According to r²SCAN, Nb$_3$MoAl$_4$ [P$\bar{1}$] has a density of states within about 0.4 eV of the Fermi energy of 0.662 states/eV per atom. At the SCAN level, NiAuAgIn [I$\bar{4}$m2] (6 GPa) shows a density of states within about 0.4 eV of the Fermi energy of 0.409 states/eV per atom. At the LDA level, HfNbCS [P$\bar{3}$m1] shows a density of states within about 0.4 eV of the Fermi energy of 0.335 states/eV per atom. According to N12, Sn$_7$Ge$_6$Si [R3m] has a density of states within about 0.4 eV of the Fermi energy of 0.089 states/eV per atom. At the r2SCAN-L level, cubic perovskite SrWO$_3$ shows a density of states within about 0.4 eV of the Fermi energy of 0.360 states/eV per atom. According to HSE06, NbRu$_2$Al [Pm$\bar{3}$m] has a density of states within about 0.4 eV of the Fermi energy of 0.173 states/eV per atom. According to PBEsol+SOC, Ti$_2$Co$_3$Si [P6$_3$/mmc] has a density of states within about 0.4 eV of the Fermi energy of 1.089 states/eV per atom. At the rev-vdW-DF2 level, HfZr$_3$Se$_6$Te$_2$ [P3m1] (3 GPa) shows a density of states within about 0.4 eV of the Fermi energy of 0.254 states/eV per atom. According to LDA, IrCu$_{11}$ [P$\bar{6}$2m] (ε$_{biax}$ = -1.5% in the (11$\bar{2}$0) plane) has a density of states within about 0.4 eV of the Fermi energy of 0.415 states/eV per atom. According to r²SCAN, Fe$_2$NiZnC [P4/mmm] (up-up-down magnetic order) has a density of states within about 0.4 eV of the Fermi energy of 0.537 states/eV per atom, a spin polarisation near the Fermi level of -21.50 % and a largest local spin magnetic moment μ$_{spin}$ of 2.345 μB. At the mBEEF level, NbMoTi4Si2C8 [Pm] shows a density of states within about 0.4 eV of the Fermi energy of 0.328 states/eV per atom. At the LDA level, SrPbSi [Pnma] shows a density of states within about 0.4 eV of the Fermi energy of 0.543 states/eV per atom. According to r2SCAN+rVV10, Sn$_5$Si$_2$C$_7$ [R3m] has a density of states within about 0.4 eV of the Fermi energy of 0.233 states/eV per atom. At the r²SCAN level, VMoRh$_{10}$ [Imm2] shows a density of states within about 0.4 eV of the Fermi energy of 1.035 states/eV per atom. According to rev-vdW-DF2, ZrV3S5Te3 [P3m1] (on the lattice of ZrMo3S5Te3) has a density of states within about 0.4 eV of the Fermi energy of 0.681 states/eV per atom, a spin polarisation near the Fermi level of -14.75 % and a largest local spin magnetic moment μ$_{spin}$ of 0.692 μB. According to N12, Ca$_2$V$_3$O$_8$ [C2/m] has a density of states within about 0.4 eV of the Fermi energy of 0.353 states/eV per atom, a spin polarisation near the Fermi level of 95.26 % and a largest local spin magnetic moment μ$_{spin}$ of 0.964 μB. According to r²SCAN, Mg$_3$IrO$_6$ [R$\bar{3}$] (ε$_{biax}$ = +2% in the (0001) plane, all other strains zero) has a density of states within about 0.4 eV of the Fermi energy of 0.635 states/eV per atom, an elastic strain energy of 8.592 meV/atom and an average in-plane stress (tensile positive) of 6.512 GPa. According to PBEsol, Fe$_5$GaIn$_2$ [P4/mmm] has a density of states within about 0.4 eV of the Fermi energy of 0.935 states/eV per atom, a spin polarisation near the Fermi level of -47.67 % and a largest local spin magnetic moment μ$_{spin}$ of 2.689 μB. At the r²SCAN level, Co$_6$SnTeSe [I4mm] (ferromagnetic order) shows a density of states within about 0.4 eV of the Fermi energy of 0.729 states/eV per atom, a spin polarisation near the Fermi level of -40.14 % and a largest local spin magnetic moment μ$_{spin}$ of 1.840 μB. At the HSE12s level, TaHf$_7$N$_4$ [P3m1] (in the TaNb$_7$N$_4$ lattice) shows a density of states within about 0.4 eV of the Fermi energy of 0.451 states/eV per atom. According to mBEEF, In6AlP3As4 [R3m] has a density of states within about 0.4 eV of the Fermi energy of 0.407 states/eV per atom. At the PBEsol level, TaTiSi4 [P2/c] (-0.75% biaxial strain in the (100) plane) shows a density of states within about 0.4 eV of the Fermi energy of 0.279 states/eV per atom, an elastic strain energy of 1.904 meV/atom and an average in-plane stress (tensile positive) of -2.970 GPa. At the PBEsol level, HfSi$_5$CGe$_5$ [P3m1] shows a density of states within about 0.4 eV of the Fermi energy of 0.377 states/eV per atom. At the PBEsol level, Ca$_2$Ag$_7$AuP$_4$ [Pm] (ε$_{biax}$ = -2.4% in the (001) plane) shows a density of states within about 0.4 eV of the Fermi energy of 0.194 states/eV per atom, an elastic strain energy of 10.05 meV/atom and an average in-plane stress (tensile positive) of -3.777 GPa.